Simulation summary

According to r²SCAN, Mg2Au4ZnIn (space group R-3m) has an unsigned quadrupole coupling constant (QCC) of Zn of 3.12 MHz, a Zn NQR frequency ν$_{NQR}$ (highest line) of 0.936 MHz, a V$_{zz}$(In) of 1.63 ×10²¹ V/m², an asymmetry parameter η of the In EFG tensor of 0.00, an unsigned quadrupole coupling constant (QCC) of In of 30.4 MHz and an In NQR frequency ν$_{NQR}$ (highest line) of 5.06 MHz.
At the r²SCAN level, Ba$_{2}$Mg$_{3}$GaSn$_{4}$ (space group #115) shows an unsigned quadrupole coupling constant (QCC) of Ga of 12.7 MHz and a Ga NQR frequency ν$_{NQR}$ (highest line) of 6.36 MHz.
At the r²SCAN level, Pd$_{3}$Zn$_{2}$Al (space group #164) shows an unsigned quadrupole coupling constant (QCC) of Al of 1.03 MHz and an Al NQR frequency ν$_{NQR}$ (highest line) of 0.310 MHz.
According to r²SCAN, HfZrPd (space group #129) has an unsigned quadrupole coupling constant (QCC) of Zr of 12.7 MHz, a Zr NQR frequency ν$_{NQR}$ (highest line) of 3.82 MHz, a V$_{zz}$(Pd) of -6.37 ×10²¹ V/m², an asymmetry parameter η of the Pd EFG tensor of 0.00, an unsigned quadrupole coupling constant (QCC) of Pd of 102 MHz and a Pd NQR frequency ν$_{NQR}$ (highest line) of 30.5 MHz.
According to r²SCAN, SbO$_{2}$(OH) (space group #43) has an unsigned quadrupole coupling constant (QCC) of H of 0.279 MHz and a H NQR frequency ν$_{NQR}$ (highest line) of 0.216 MHz.
According to r2SCAN+rVV10, C$_{14}$H$_{12}$O$_{8}$SZn (space group #13) has an unsigned quadrupole coupling constant (QCC) of S of 1.41 MHz and a S NQR frequency ν$_{NQR}$ (highest line) of 0.797 MHz.
At the r²SCAN level, SrMg$_{2}$AuGe (space group #107) shows an unsigned quadrupole coupling constant (QCC) of Mg of 1.11 MHz, a Mg NQR frequency ν$_{NQR}$ (highest line) of 0.300 MHz, a V$_{zz}$(Ge) of 7.44 ×10²¹ V/m², an asymmetry parameter η of the Ge EFG tensor of 0.00, an unsigned quadrupole coupling constant (QCC) of Ge of 35.2 MHz and a Ge NQR frequency ν$_{NQR}$ (highest line) of 5.87 MHz.
According to r²SCAN, HfCuSiAs (space group P4/nmm) has an unsigned quadrupole coupling constant (QCC) of As of 84.2 MHz and an As NQR frequency ν$_{NQR}$ (highest line) of 42.1 MHz.